Compound & Symmetry & Case & Functional & Remark & max. power factor/τ (T = 300 K) [×10¹⁰ W/(m K² s)] & max. power factor/τ (T = 600 K) [×10¹⁰ W/(m K² s)] & max. power factor/τ (T = 900 K) [×10¹⁰ W/(m K² s)] \\
\hline
rhombohedral SnSb2Te4 & R-3m, rhombohedral & holes in the valence band & r2SCAN with spin–orbit coupling & The undoped crystal's own electrons and holes change the coefficient by 10 μV/K or more up to 10¹⁸ per cm³ at 300 K, up to 10¹⁹ at 600 K and up to 10²⁰ at 900 K, and the second set's often at heavier doping and lower temperature too. Those values hang on the gap, and on giving electrons and holes the same relaxation time. r2SCAN usually makes a gap too narrow. HSE06 gives these bands a gap of 0.12 eV & 27 & 57 & 85 \\